DFT results

| Formula | Functional | Remark | Reaction energy (each species adsorbed separately) [eV] |
|---|---|---|---|
| the reaction CH3N* → CH3* + N* on Ru(10-11) | r2SCAN+rVV10//rev-vdW-DF2 | not checked against measurements | -0.39 |